First-principles data

Formula & Space group & System & experiment & Theory & Result \\
\hline
chalcopyrite cadmium silicon diphosphide & - & -1.5% biaxial strain in the (001) plane & - & OFR2 & effective mass of electrons 0.34 m0 \\
Fe2 Mn5 Ni3 & #123 & - & - & HSE06 & calculated E$_g$ 0.00 eV \\
Au1 Li4 & #87 & - & - & r2SCAN & D(E) averaged from about 0.2 eV below to about 0.2 eV above E$_F$ 0.338 states/eV per atom; polycrystalline shear modulus in the Voigt-Reuss-Hill approximation 11.95 GPa; Hill Young's modulus E$_H$ 31.66 GPa; elastic stiffness coefficient c$_{11}$ 43.67 GPa; elastic stiffness coefficient c$_{12}$ 21.92 GPa; elastic stiffness coefficient c$_{13}$ 23.46 GPa \\
dialuminum triselenide & #33 & +1.6% uniaxial strain along [100] & unstrained Al2Se3 (defect wurtzite, P63mc): band gap = 3.1 eV (300 K) & HSE06 & calculated smallest direct gap 1.806 eV \\